Crystal  Space group  Case  Theory  Calculated energy gap [eV]  observed
SiGe  P63/mmc  +1.2% uniaxial strain along [11-20]  GFN1-xTB (tight binding)  0.19  Si0.5Ge0.5 (alloy, amorphous): optical gap = 1.45 eV (film, hydrogenated a-Si,Ge:H, about 50 at.% Ge, glow discharge, Tauc plot)